DFT results

Q: What does r2SCAN meta-GGA give for a Si-on-Al substitution (Si$_{\mathrm{Al}}$) in wurtzite AlN (net charge +1 e)?
A: The on-site IFC of Si (softest axis) is 30.2 eV/Å², the Si self-force constant in the principal direction of intermediate stiffness is 31.9 eV/Å² and the on-site force constant of Si along the stiffest direction is 31.9 eV/Å².

Q: What does DFT (PBEsol) give for zinc blende Ge$_{0.5}$Si$_{0.5}$ in F$\bar{4}$3m, No. 216 (chemically ordered configuration)?
A: The direction-independent on-site spring constant k of silicon is 12.3 eV/Å².